Within HSEsol, a (11-20)-oriented surface of rhombohedral ordered Hf0.5Ti0.5Ni (R-3m, #166) (6.2 Å film) is found to have a work function of 3.97 eV. Within r2SCAN, a (11-20)-oriented surface of rhombohedral Hf3C2 (R-3m, #166) (4.9 Å film) is found to have a work function of 3.34 eV. Within r²SCAN+SOC, the (100) surface of Rh3GeBi2 (Cmc21) (17.4 Å film) is found to have a work function of 4.30 eV. Within HSE06, a (101)-oriented surface of tetragonal VW4Si3 (I4/mcm, #140) (10.7 Å film) is found to have a work function of 4.50 eV. Within HSE06, a (110)-oriented surface of tetragonal Au4Ag4Sn (I4/mmm, #139) (12.6 Å film) (remark: doubtful) is found to have a work function of 4.50 eV. A (001)-oriented surface of orthorhombic RhPt3In (Cmcm, #63) (3.9 Å film) was studied in HSE06, where its work function equals 5.01 eV. Within SCAN+rVV10, a film with its surfaces parallel to the (100) planes of NbPt (about 9 Å thick, with Ta for the outermost Nb) is found to have a work function of 5.08 eV. Within PBEsol, a (110)-oriented surface of cubic YbHg (Pm-3m, #221) (7.8 Å film) is found to have a work function of 3.32 eV. A film with its surfaces parallel to the (001) planes of VPd (about 12 Å thick) was studied in vdW-DF-cx, where its work function equals 4.72 eV. Within GAM, the (110) surface of NbRu2RhAl2 (P4mm) (4.3 Å film) is found to have a work function of 4.42 eV. The (001) surface of TiW2 (I4/mmm) (4.7 Å film) was studied in MVS, where its work function equals 3.51 eV. A (10-10)-oriented surface of hexagonal Sc3RhAl3Si2 (P-62m, #189) (5.7 Å film) was studied in r²SCAN+rVV10, where its work function equals 3.64 eV. Within PBEsol, the (100) surface of Pd4Au5 (I4/mmm) (4.3 Å film) is found to have a work function of 4.96 eV. Within rVV10, a nanosheet of monoclinic ordered PtSe1.5Te0.5 (Pm, #6) (2 layers) (remark: doubtful) is found to have a work function of 4.53 eV. A (100)-oriented surface of tetragonal Mg7Sn (I4/mmm, #139) (4.5 Å film) was studied in PBEsol, where its work function equals 3.76 eV. A (11-20)-oriented surface of hexagonal TaMo3C2N2 (P-6m2, #187) (5.8 Å film) was studied in PBEsol, where its work function equals 4.05 eV.